crystal & space group & method & ⟨V$_{Bader}$⟩(Ba) [Å^3] & ⟨V$_{Bader}$⟩(Pt) [Å^3] & ⟨V$_{Bader}$⟩(Si) [Å^3] \\
\hline
tetragonal Pt$_4$BaSi$_4$ & I4/m, No. 87 & r²SCAN & 25.8 & 24.5 & 10.7 \\